With r²SCAN, we obtain for an O atom (bonded to 1 Ga and 2 Zn; 2.88 Å from the defect) at interstitial H (charge +1; as a hydroxyl; nearest metals Zn at 2.6 Å, In at 2.6 Å, In at 2.7 Å, Zn at 2.9 Å and Zn at 3.1 Å) in a-InGaZnO4 at a low density of 5.24 g/cm³ (remark: such values missed their lab check; a learned potential made the glass) a ¹⁷O C_Q of -4.60 MHz and an EFG asymmetry parameter η of 0.83. With LAK on r2SCAN geometries, we obtain for an O atom (bonded to 2 In and 1 Ga; 2.87 Å from the defect) at an O vacancy holding two H (charge 0; as two H on metals; the missing O was bonded to 2 In and 1 Zn; nearest metals In at 2.1 Å, In at 2.1 Å, Zn at 2.2 Å, In at 3.2 Å and Zn at 3.2 Å) in amorphous mixed oxide of indium, gallium and zinc in the atomic proportions 5:1:3 (remark: such values missed their lab check; a learned potential made the glass; the sign means little, as η is near 1) a ¹⁷O C_Q of 3.77 MHz. Calculations on an O atom (bonded to 1 Ga and 2 Zn at 1.82 to 2.08 Å) in amorphous mixed oxide of indium, gallium and zinc in the atomic proportions 1:1:4 (defect-free quenched configuration #1) with r2SCAN with semicore states (remark: such values missed their lab check; a learned potential made the glass) yield a ¹⁷O C_Q of 3.51 MHz. With r²SCAN, we obtain for an O atom (bonded to 1 Ga and 3 Zn; 2.94 Å from the defect) at an O vacancy holding one H (charge +1; as H on metal; the missing O was bonded to 2 Ga and 1 Zn; nearest metals Ga at 1.7 Å, Zn at 2.9 Å, Ga at 3.0 Å, Zn at 3.4 Å and Zn at 3.4 Å) in amorphous Ga-Zn mixed oxide with a molar Ga-to-Zn ratio of 1:2 (remark: such values missed their lab check; a learned potential made the glass) a ¹⁷O C_Q of 2.86 MHz and an EFG asymmetry parameter η of 0.66. With HSE06 on r2SCAN geometries, we obtain for an O atom (bonded to 3 In; to 4 In without the defect; 2.26 Å from the defect) at an O vacancy (charge +2; the missing O was bonded to 3 In and 1 Zn; nearest metals Zn at 2.1 Å, In at 2.2 Å, In at 2.3 Å, In at 2.3 Å and Ga at 3.4 Å) in amorphous mixed oxide of indium, gallium and zinc in the atomic proportions 10:1:1 (remark: such values missed their lab check; a learned potential made the glass) a ¹⁷O C_Q of 4.08 MHz. With r²SCAN, we obtain for an O atom (bonded to 2 Ga and 1 Zn; 3.46 Å from the defect) at interstitial H (charge -1; as a hydroxyl; nearest metals Ga at 2.3 Å, Zn at 2.5 Å, Zn at 2.8 Å, Zn at 2.9 Å and Zn at 3.0 Å) in amorphous Ga-Zn mixed oxide with a molar Ga-to-Zn ratio of 1:1 (remark: such values missed their lab check; a learned potential made the glass; metals trap two of the electrons, and in HSE06 such forms are almost never as stable as charge +1; includes a lasting rearrangement of the glass; the sign means little, as η is near 1) a ¹⁷O C_Q of 4.40 MHz and an EFG asymmetry parameter η of 0.92. With r²SCAN, we obtain for an O atom (bonded to 4 In at 2.10 to 2.46 Å) in amorphous mixed oxide of indium, gallium and zinc in the atomic proportions 4:2:3 (defect-free quenched configuration #2) (remark: such values missed their lab check; a learned potential made the glass) a ¹⁷O C_Q of 3.30 MHz and an EFG asymmetry parameter η of 0.13. Calculations on an O atom (bonded to 1 In, 1 Ga and 2 Zn; 3.32 Å from the defect) at an O vacancy (charge 0; the missing O was bonded to 3 In and 1 Zn; nearest metals Zn at 1.7 Å, In at 2.1 Å, In at 2.1 Å, In at 2.6 Å and In at 3.5 Å) in amorphous mixed oxide of indium, gallium and zinc in the atomic proportions 2:1:1 with LAK on r2SCAN geometries (remark: such values missed their lab check; a learned potential made the glass; the sign means little, as η is near 1) yield a ¹⁷O C_Q of 2.19 MHz.